{"compound": "a-InGaZnO4 (cooling rate 3 K/ps)", "system": "O atom (bonded to 1 In, 1 Ga and 2 Zn; 3.20 Å from the defect) at interstitial H (charge -1; as a hydroxyl; nearest metals Zn at 2.3 Å, Zn at 2.6 Å, Zn at 2.6 Å, In at 2.7 Å and Zn at 2.9 Å)", "method": "LAK on r²SCAN geometries", "remark": "such values missed their lab check; a learned potential made the glass; metals trap two of the electrons, and in HSE06 such forms are almost never as stable as charge +1; includes a lasting rearrangement of the glass", "quadrupole coupling C_Q of ¹⁷O [MHz]": 3.00}